First-principles data

crystal	symmetry	system	lab value	functional	remark	result
t-ZrO$_2$:Sc (P42/nmc) with 6.25% Sc on the cation sublattice and 1.56% charge-compensating V_O on the O sublattice	-	clamped to the polar phase's (001) plane at -2% biaxial strain, in its own lowest orientation, one quasi-random Zr30Sc2O63 cell	-	r2SCAN	the same calculation in r2SCAN+rVV10 missed its lab check	energy referenced to the polar Pca21 film 6.3 meV per formula unit
a free-standing (100) film of 3 cation layers cut from brookite (Pbca) TiO2	-	indexed on a 9.2 × 5.4 × 5.1 Å cell, bare	-	r2SCAN on r2SCAN+rVV10 geometries	not checked against measurements	E$_{surf}$ (mean of both faces) 1.14 J m-2; abs. face-to-face vacuum-level offset 0.18 eV
hydroxylated m-ZrO$_2$($\bar{1}$11) with 4.5 bridging OH/nm²	-	reaction O-H* + MoCl5 → O-MoCl4* + HCl at a full inhibitor layer of butylphosphonic acid (bound by BuPO3H2 + OH* → PC4H10O3* + H2O; 4.5 per nm²), less one molecule per cell,, 1.33 nm² cell	-	r2SCAN+rVV10	not checked against measurements; a surface atom is drawn up, over an unknown barrier; other bonds change too; the reference layer relaxed to a lower form	reaction energy with the products still adsorbed, referenced to the separated reactants -1.47 eV
Si(NH$_2$)$_3$(NHCH$_3$) + H$_2$O reaction yielding CH$_3$(NH$_2$) + Si(OH)(NH$_2$)$_3$ in water	-	undissociated molecules at 1 mol/L in pure water, no explicit solvent	-	ωB97M-V/SMD//B3LYP-D4	checked against only a few measurements	ΔG$_{rxn}$ at 25 °C -56.9 kJ/mol; reaction electronic energy -47.4 kJ/mol
Cr substitution at Mo paired with a neighbouring H adatom, free-standing 2D 2H-MoS$_2$	-	-	-	rev-vdW-DF2	not checked against measurements	pairing energy for neutral defects (energy cost of separating the pair) 0.55 eV
gas-phase dissociation Ru(EtCp)(CO) → Ru(EtCp) + CO	-	-	-	ωB97M-V//ωB97X-D3(BJ)	not checked against measurements; far from the other functionals	bond strength (BDE, 0 K) 2.22 eV
gas-phase dissociation Mo(NtBu)2(NMe2)⁻ → Mo(NtBu)2⁻ + NMe2	-	-	-	ωB97M-V//ωB97X-D3(BJ)	not checked against measurements	ΔE of dissociation at 0 K 3.45 eV
adsorbed HCl on amorphous Ta$_2$O$_5$ at an OH coverage of 4.7 groups per nm²	-	coverage 0.79 per nm², reacted: split into Cl (on Ta) and H (on O), 1 Cl-H bond opened	-	HSE06-D3//r2SCAN+rVV10	not checked against measurements; one small patch, and a learned potential made the glass; the surface is metastable, as it has a lower form; other products may be lower	reactive chemisorption energy, gas-phase reference (negative = exothermic) -1.39 eV
TiIr	P4/mmm, tetragonal	-	a = 2.915, c = 3.468 Å (tetragonally distorted CsCl type)	r2SCAN	the lattice has imaginary phonons at 295 K in one or more functionals	a-axis lattice constant 2.925 Å; cell length c 3.475 Å
wurtzite ZnO with Be on 50% of the cation sites	-	stress-free, one quasi-random Zn24Be24O48 cell	-	PBEsol	not checked against measurements	low-frequency dielectric constant for E ⊥ c, clamped cell 9.18; κ$_{33}$ (static, fixed strain) 9.78
Al2O3	R-3c	(10-10) surface, corundum-type structure, 12.4 Å slab, relaxed in the 1×1 cell, cut between atomic planes 1.15 Å apart, with O outermost on both sides	-	r2SCAN	may depend on the slab's thickness; on a k-mesh that may miss the band edges	computed energy gap of the slab with surface states taken into account 4.70 eV
gaseous La(iPr-fmd)2⁻	-	anion of: bis(N,N'-diisopropylformamidinato)lanthanum	-	ωB97M-V//ωB97X-D3(BJ)	-	spin degeneracy of the electronic ground state 1
Si(100)-(2×1), with one NH2 and one H on each dimer, and every NH2 on the same side of the row	-	band of the Hf-N stretch of NH bonded to Hf and Si (mixed with the skeletal bend at Si bonded to N and three Si; one mode per cell) at the reacting site after the step N-H* + HfCl4 → N-HfCl3* + HCl, 1.2 nm² cell	-	r2SCAN+rVV10	the product may have lower forms	average length of the bonds undergoing the stretching vibration 2.000 Å; longitudinal interatomic force constant (Cartesian IFC) of the bond 17.6 eV/Å²; contribution of the assigned motion to the band 51 %
cleavage of adsorbed SiH$_3$OCH(CH$_2$N(CH$_3$)$_2$)(CH$_3$) into surface-bound 1-dimethylamino-2-propoxide and SiH$_3$ on the silicon-terminated (111) face of NiSi$_2$	-	dmap: 1-dimethylamino-2-propoxide	-	RPBE//rev-vdW-DF2	not checked against measurements	energy of reaction with all species adsorbed separately -0.94 eV
atomic F adsorbed on GaN(0001), with OH on three in four of the top Ga atoms and H2O on the rest	-	coverage 0.95 per nm²	-	HSE06-D3//r2SCAN+rVV10	not checked against measurements; the slab has an unscreened polarization field; the surface is metastable, as it has a lower form; a bond of the surface opens	adsorbate binding energy E$_b$ (more negative = stronger binding) -1.50 eV; E$_{ad}$ referenced to 0.5 F$_2$ -0.73 eV
the gas-phase dissociation Rh(thd)(CO)2 → Rh(CO)2 + thd	-	thd: 2,2,6,6-tetramethyl-3,5-heptanedionato	-	r2SCAN-D4//ωB97X-D3(BJ)	not checked against measurements	bond strength (BDE, 0 K) 4.33 eV